{"compound": "intermetallic LaMg3Bi3", "space_group": "R-3", "method": "HSE06", "calculated band-gap energy [eV]": 1.0}
{"compound": "barium platinum phosphide (BaPtP2)", "space_group": "Cm", "method": "HSE06", "calculated band-gap energy [eV]": 0.2}